Simulation summary

At the r2SCAN level, MnCr5 [Cmmm] shows a nearest neighbours (Cr–Cr) of 2.58 Å and a nearest neighbours (Cr–Mn) of 2.58 Å. At the r2SCAN level, Ag3Pd4 [I4/mmm] shows a nearest neighbours (Pd–Pd) of 2.78 Å and a nearest neighbours (Ag–Ag) of 2.80 Å. According to r2SCAN, Pt4Ca3Si4 [Immm] has a nearest neighbours (Pt–Si) of 2.34 Å, a nearest neighbours (Ca–Pt) of 3.07 Å and a nearest neighbours (Ca–Si) of 3.18 Å. According to r2SCAN, cubic Laves phase Co2Hf has a nearest neighbours (Co–Co) of 2.44 Å and a nearest neighbours (Hf–Co) of 2.86 Å. At the r2SCAN level, MgCa5S6 [C2/m] shows a nearest neighbours (Mg–S) of 2.71 Å and a nearest neighbours (Ca–S) of 2.80 Å. At the r2SCAN level, RhMgBi2O6 [P21/c] shows a nearest neighbours (Rh–O) of 2.00 Å, a nearest neighbours (Mg–O) of 2.07 Å and a nearest neighbours (Bi–O) of 2.28 Å. At the r²SCAN+U level, VBe2BaF8 [R-3] shows a nearest neighbours (Be–F) of 1.54 Å, a nearest neighbours (V–F) of 2.09 Å and a nearest neighbours (Ba–F) of 2.83 Å. At the r2SCAN level, Ni4Zn3Sn [I4/mmm] shows a nearest neighbours (Ni–Zn) of 2.47 Å and a nearest neighbours (Ni–Sn) of 2.59 Å. At the r2SCAN level, Ag2Mg(CO3)2 [C2/m] shows a nearest neighbours (C–O) of 1.27 Å, a nearest neighbours (Mg–O) of 2.06 Å and a nearest neighbours (Ag–O) of 2.53 Å. According to r2SCAN, In6Sr2Ba [P6/mmm] has a nearest neighbours (In–In) of 2.78 Å, a nearest neighbours (Sr–In) of 3.73 Å and a nearest neighbours (Ba–In) of 3.75 Å. At the r2SCAN level, SnNb2F11 [Ibam] shows a nearest neighbours (Nb–F) of 1.94 Å and a nearest neighbours (Sn–F) of 2.46 Å. At the r2SCAN level, Al2Ir2MnCrTi2 [P-4m2] shows a nearest neighbours (Ti–Ir) of 2.57 Å, a nearest neighbours (Ti–Mn) of 2.57 Å, a nearest neighbours (Ir–Al) of 2.59 Å, a nearest neighbours (Mn–Al) of 2.59 Å and a nearest neighbours (Cr–Al) of 2.65 Å.